First-principles data

| compound | space group | system | theory | remark | result |
|---|---|---|---|---|---|
| silver interstitial in amorphous Ru72B28 | - | relaxed from the largest voids, site-averaged | DFT-r2SCAN | a learned potential made the glass | Ag Bader charge in the transition state for the lowest-barrier migration hop -0.04 e; volume of the Bader basin of Ag at the easiest hop's saddle 14.2 Å³; local moment on the Ag atom at the top of the lowest migration barrier 0 μ_B; d_min(Ag–X), X = any atom, at the lowest-energy-barrier saddle point 2.38 Å |
| monoclinic HfO2(001) hydroxylated to 7.6 bridged OH groups/nm² | - | Cl atom (bonded to Mo) of intact adsorbed MoO2Cl2, 0.95 nm⁻² coverage | HSE06 ΔSCF on r2SCAN+rVV10 geometries | its lab check passed, but had no case like this | Cl 2p3/2 core-level binding energy (CLBE, from the surface's pre-adsorption vacuum level, aligned to one measured peak) 204.37 eV |
| Si(110) surface with each topmost Si atom bonded to one H atom | - | etch step (*Si)SiF3 → *SiF + SiF2(g) (SiF2 leaving; once the site has reacted with 2 HF), periodic slab with a lateral area of 1.25 nm² | r2SCAN+rVV10 | not checked against measurements; may include the relief of strain in an etched pit | reaction energy to the adsorbed final state, before desorption 0.77 eV |
| monoclinic ZrO2 | - | complex of a Mg dopant on a Zr site and a N dopant on an O site, charge 0, at a 3-fold site of O, C1 symmetry, local vibrational mode: the only one, mainly a stretch of O-N | HSE06 at r2SCAN's lattice | its lab check passed, but had no case like this | ν_harm 1125 cm^-1 |
| orthorhombic HfAl | Cmcm | Cl at a vacancy of Al near Al on Hf's site | DFT-r2SCAN | - | off-site displacement of Cl relative to the nearest Al site of the defect-free lattice 0.74 Å |
| initially clean GaN(10-10) with 3.0 nm⁻² of N replaced, each by 3 F | - | removal of one surface atom as GaF3(g), lateral cell area of 0.99 nm² | RPBE//r2SCAN+rVV10 | not checked against measurements; an upper bound | E_removal (easiest site found, any ligands from the surface) 2.34 eV |
| HfSiO4 | I41/amd | Ti on Hf's site next to interstitial H, charge 0, spin 1/2, about C1 symmetry, nucleus: O with 1 Si at 1.62 Å, 1 Ti at 2.14 Å and 1 Hf at 2.23 Å, 2.14 Å from the atom with the most spin | PBEsol on HSE06 geometries | - | ¹⁷O A_iso 5.54 MHz; electron–nuclear dipolar coupling constant T for ¹⁷O (A∥ = A_iso + 2T) -1.85 MHz; Voronoi spin population of the atom 0.018 electrons |
| amorphous In-Ga-O with In:Ga = 1:2 | - | In atom (bonded to 5 O; 2.55 Å from the defect) at an O vacancy with one H 3.6 Å away (charge -1; as H on metal; the missing O was bonded to 1 In and 2 Ga; the metals nearest to the vacant site are In at 1.5 Å, Ga at 1.7 Å, In at 2.5 Å, Ga at 3.0 Å and Ga at 3.3 Å) | DFT-r2SCAN | such values missed their lab check, which had only other elements; a learned potential made the glass; metals trap two of the electrons, and in HSE06 such forms are almost never as stable as charge +1; the sign means little, as η is near 1 | QCC C_Q for In-115 300 MHz; quadrupole asymmetry parameter η 0.95 |
| As dangling bond (backed by two Ga and one As) with S in place of the As near the interface of Al2O3 on As-terminated GaAs(001) | - | 1.2 Å inside GaAs from interface 2, where its bottom As-terminated (001) surface meets Al2O3 | DFT-HSE06 | one site in one model; not checked against measurements | passivation reaction energy (negative if exothermic) exchanging atoms with orthorhombic S8 and grey As (Fermi level at mid-gap of GaAs) -0.21 eV |
| bare, unpassivated (111) Cu2O | - | surface O atom (bonded to H and 3 Cu; 0.3 Å below the adsorbate-free surface's top heavy atom) beside reacted hexafluoroacetylacetone (enol) (split into C5HF6O2 (on Cu) and H (on O)), 0.81 nm⁻² coverage | HSE06 ΔSCF on r2SCAN+rVV10 geometries | its lab check passed, but had no case like this; another termination may be more stable; the surface is metastable, as it has a lower form; includes a rearrangement of the slab; other products may be lower | O 1s core-level binding energy (CLBE, from the surface's pre-adsorption vacuum level, aligned to one measured peak) 537.83 eV; O 1s core-level shift with respect to the substrate line 2.16 eV |
| extra oxygen atom in an interstitial position near the boundary between HfO2 (amorphous) and WSe2 (monolayer) | - | 0.2 Å into the monolayer WSe2 from interface 1, bonded to 1 Hf + 1 Se at charge 0, bonded to 3 Hf at charge -2 | HSE06+D3(BJ) | one site in one model; the defect moves or rebonds away from this site; not converged with the cell's size; its depth differs with its charge; this method missed its lab check | Hubbard U of the defect level, U_eff, with q = -1 as the middle charge state -2.44 eV |
| shorted FeCAP made of (001)-oriented Pca21 Hf0.5Zr0.5O2 and (111)-oriented, nitrogen-terminated TiN electrodes | - | 8 cation planes thick, ordered alloy, rock-salt TiN strained to fit the film, abrupt single-domain model, polarization counted from cubic fluorite, with 1/2 O removed for each outermost cation at its top interface, polarized toward the top interface, planes counted from the interface that the polarization points away from | r2SCAN+rVV10 | not checked against measurements; an electrode reconstructed | electronic density of states D(EF) in cation layer 7 0.0027 per eV per cation; electronic density of states D(EF) in cation layer 8 0.037 per eV per cation |
| Al(CH3)2(OCH(CH3)2) adsorbed on clean Cu(100) | - | coverage 0.99 × 10¹⁴ cm⁻², molecular state | rev-vdW-DF2 | the same calculation in r2SCAN+rVV10 missed its lab check; counts from the monomer, though the vapour can be largely dimers | adsorption energy (negative if bound) -1.40 eV |
| 4H-SiC | P63mc | complex of a Mg dopant on a Si site and the C self-interstitial, 4H polytype, charge +1, spin 1/2, on the quasi-cubic site of Si, about Cs symmetry, nucleus: Si with 4 C at 1.88 to 1.91 Å, 2.39 Å from the atom with the most spin | DD-PBE0 on HSE06 geometries | the isotropic part lacks core polarization | isotropic part of the ²⁹Si hyperfine tensor -58.0 MHz; ²⁹Si anisotropic hyperfine parameter b (with A∥ = a + 2b) -4.10 MHz |
| an N vacancy with added O near the interface of Si3N4 on the polar faces of Al0.25Ga0.75N | - | 1.4 Å into the amorphous Si3N4 from interface 2, the N face, (000-1), of Al0.25Ga0.75N against Si3N4 | TASK | one site in one model; a metastable level in HSE06; the same calculation in HSE06 missed its lab check | ε(+1/0) − E_VBM, Al0.25Ga0.75N 3.66 eV; ε(0/-1) − E_VBM, Al0.25Ga0.75N 2.09 eV |
| zinc-blende GaP | F-43m | Cl on P's site, net spin 1 μB at charge +1 and 0 μB at charge 0 | DFT-HSE06 | one charge is never the lowest (negative U); such energies were too low in their lab check | vertical photoluminescence energy for electron capture at charge +1 0.24 eV; vertical optical ionization energy, electron to the conduction band, initial charge state 0 2.18 eV; vertical emission energy for radiative hole capture at charge state 0 0.08 eV; vertical excitation energy from the VBM to the defect level, initial charge state +1 2.02 eV |
| gaseous HfCpBr | - | name: bromo(cyclopentadienyl)hafnium | binary-encounter-Bethe (BEB) theory on G0W0 levels//ωB97X-D3(BJ) | not checked against measurements; a ground state's spin is unsure; spin-contaminated | 8 eV total electron ionisation (EI) cross-section 0.708 Å²; 10 eV total electron ionisation (EI) cross-section 1.67 Å²; 12 eV total electron ionisation (EI) cross-section 3.53 Å²; 15 eV total electron ionisation (EI) cross-section 6.63 Å²; 20 eV total electron ionisation (EI) cross-section 11.4 Å²; 30 eV total electron ionisation (EI) cross-section 17.5 Å² |
| the reaction Ni(CH2CHCH2)2* → Ni(CH2CHCH2)(CH2CCH2)* + H* on Ni-terminated δ-Ni2Si(100) (axes b < a < c) precovered with 13.4 Si per nm² | - | 1.05 nm² cell | optB88-vdW//rev-vdW-DF2 | the same calculation in rev-vdW-DF2 missed its lab check on clean surfaces' barriers; the barrier may be far too high, as the path may not begin at the reactant's lowest pose; the surface itself rearranges; DFT didn't follow the whole path | apparent activation barrier, referenced to the gas-phase reactant -1.36 eV |
| cubic RuTi | Pm-3m | magnesium impurity atoms dissolved, Δμi ≤ 0 and vacancy E_f ≥ 0 as the only bounds on the rich limits, no limits from other compounds | RPBE on r2SCAN geometries | the same calculation in r2SCAN missed its lab check; this route is in doubt | equilibrium Ea for Ru-vacancy-assisted diffusion from the ground-state site, Ru-rich 9.04 eV; equilibrium activation energy Q for diffusion via Ru vacancies in the Ti-rich limit, measured from its lowest-energy site 4.89 eV |
| tetragonal TiAl3 | I4/mmm | tI8 D0₂₂, stretched along [001] under uniaxial stress | RPBE | - | true stress σ at a tensile strain of 15% 19.8 GPa; true stress σ at a tensile strain of 17.5% 21.3 GPa; true stress σ at a tensile strain of 20% 22.3 GPa |
| HfO2/SiO2 gate stack on Si0.75Ge0.25(001) biaxially strained to Si | - | Si atom (bonded to 1 O at 1.65 Å, 2 Si at 2.32 to 2.35 Å and 1 Sb at 2.63 Å; bonded to the added Sb; 0.6 Å into the Si0.75Ge0.25 from the Si0.75Ge0.25/SiO2 interface at the channel's lower face) at a Si dangling bond (backed by two Ge and one Si) with Sb in place of the Si (charge 0; 0.2 Å into the Si0.75Ge0.25 from the Si0.75Ge0.25/SiO2 interface at the channel's lower face) in a stack | r2SCAN ΔSCF on HSE06 geometries | atoms' shifts narrowly missed their lab check; one small model of the interface; the alloy is an ordered stand-in; the frozen core made Si's shifts 12% too large in test molecules | Si 2p core-level shift relative to the same atom in the defect-free structure -0.01 eV |
| amorphous Ga2O3 (a-Ga2O3) | - | O atom (bonded to 2 Ga; 3.88 Å from the defect) at interstitial H (charge -1; as H on metal; nearest metals Ga at 1.5 Å, Ga at 2.6 Å, Ga at 3.4 Å, Ga at 3.4 Å and Ga at 3.5 Å) | DFT-r2SCAN | not checked against measurements; a learned potential made the glass; usually not the lowest form at this charge; without the cell's charged background, about 0.2 eV higher per unit of positive charge; with the core hole its sign may differ | ΔEB(O 1s, initial state) with respect to the pristine-film O average -1.07 eV; O 1s BE shift (initial state only, same atom, defective minus pristine) 0.01 eV |
| HfZrO4 | Pc | Mg on Hf's site next to interstitial H, net spin 1 μB at charge -2 and 0 μB at charge -3 | DFT-r2SCAN | one charge is never the lowest (negative U); the pair isn't bound at some charges; one vibration describes it poorly; from an extrapolated curve; such values missed their lab check | electron–phonon coupling strength (Huang–Rhys factor) in charge state -3, from the geometry of charge state -2 63 |
| clean InAs(110) | - | neutral Cd atom on In's site, 1.57 nm² cell | HSE06-D3(BJ)//r2SCAN+rVV10 | r2SCAN+rVV10 missed its lab check; its electronic state is in doubt | energy change on moving the atom from the sixth layer to the top layer -0.39 eV; total-energy difference E_2nd layer − E_6th layer 0.01 eV; E_seg(6→3), negative = favourable -0.02 eV; E_seg, 6th → 4th layer (negative if favorable) -0.01 eV |
| β-Si3N4(0001) functionalized with 6.0 NH2 and 6.0 NH per square nanometer | - | reaction N-Zr(NH2)2(NMe2)* + NH3 → N-Zr(NH2)3* + HNMe2 (co-reactant's ligand exchange; following N-H* + Zr(NMe2)4 → N-Zr(NMe2)3* + HNMe2 and then N-Zr(NMe2)3* + NH3 → N-Zr(NH2)(NMe2)2* + HNMe2 and then N-Zr(NH2)(NMe2)2* + NH3 → N-Zr(NH2)2(NMe2)* + HNMe2; the grafted Zr is bonded to one N, one NH and one NH2 of the surface), periodic cell with a 1.50 nm² cross section | HSE06-D3(BJ)//r2SCAN+rVV10 | not checked against measurements; includes a rearrangement of the surface | reactant adsorption energy (negative if bound) -0.74 eV |
| gaseous Co(allyl)(CO)3 | - | name: (allyl)tricarbonylcobalt | binary-encounter-Bethe (BEB) theory on G0W0 levels//ωB97X-D3(BJ) | not checked against measurements | electron-impact ionisation rate coefficient for Maxwellian electrons at kT = 2 eV 6e-16 m³/s; electron-impact ionisation rate coefficient for Maxwellian electrons at kT = 3 eV 4e-15 m³/s; electron-impact ionisation rate coefficient for Maxwellian electrons at kT = 5 eV 2.4e-14 m³/s; electron-impact ionisation rate coefficient for Maxwellian electrons at kT = 10 eV 1.3e-13 m³/s |
| tetragonal TiTaN2 | I41/amd | Si_i migration, chemically ordered alloy | RPBE on r2SCAN geometries | not checked against measurements; sensitive to the numerical settings | Em along [100] 1.51 eV; barrier to long-range 3D migration 1.71 eV; highest saddle-point energy along the Si diffusion path relative to bulk Si 9.16 eV; interstitial migration energy Em along a path that never takes a substitutional site 1.06 eV |
| TiBr4 on I-covered, Si-terminated TiSi2(111) (C54 phase, I coverage 5.9 nm⁻²) | - | simulation cell of 1.36 nm² in the surface plane | rev-vdW-DF2 | the layer has a lower arrangement that the search missed | r_max(Ti–Br), adsorbate-internal bonds 2.34 Å |
| amorphous SiO2 with 4.1 OH per nm² | - | surface O atom (bonded to Si, and to P of the adsorbate; 0.4 Å below the adsorbate-free surface's top heavy atom; one of 2 alike) beside the adsorbed product of the step O-H* + O-PCl2* → (O)2PCl* + HCl (earlier: PCl3 binds at O-H and loses Cl as HCl), coverage 0.69 per nm² | r2SCAN on r2SCAN+rVV10 geometries | one small patch, and a learned potential made the glass; the surface is metastable, as it has a lower form; the product may have lower forms | ground-state partial charge on O from Bader analysis -1.57 e; final-state Bader charge of O, including the core-hole charge -0.90 e |
| zincblende GaAs | - | complex of an As-on-Ga antisite defect and the H interstitial, charge -1, C3v symmetry, atom: the defect's H, with 1 As as neighbours | DFT-r2SCAN | - | on-site force constant along the stiffest axis (all other atoms fixed) 12.8 eV/Å²; second-largest eigenvalue of the single-atom Hessian (all other atoms frozen) 2.28 eV/Å²; self-force constant along the softest principal axis with the rest of the lattice frozen 2.27 eV/Å²; harmonic zero-point energy difference (H minus D) 62 meV |
| cubic ordered Mg0.125Zn0.875Se | F-43m | Sn dopant on a Se site, ordered-alloy host, Wyckoff position 16e, coordinated by 4 Zn atoms (mean bond length 2.47 Å) | DFT-r2SCAN | - | distance between Sn and its nearest neighbor Se in the +4 charge state 2.76 Å; magnitude of the Sn displacement from its lattice site for defect charge +4 1.72 Å; distance between Sn and its nearest neighbor Zn in the -1 charge state 2.49 Å; magnitude of the Sn displacement from its lattice site for defect charge -1 0.05 Å; distance between Sn and its nearest neighbor Zn in the -2 charge state 2.46 Å; magnitude of the Sn displacement from its lattice site for defect charge -2 0.04 Å |
| clean Re(0001) | - | ordered monolayer of the amine C6H7N (R-NH2 → RNH2*, R = phenyl) | BEEF-vdW on rev-vdW-DF2 geometries | not checked against measurements; a small difference, which magnifies errors; at one density or more, not every molecule is bonded to the surface; at one density or more, a ring has leant over, and binds through its carbons | grafting energy per additional molecule between grafting densities of 3.81 and 4.36 nm⁻² (negative = favourable) -1.3 eV |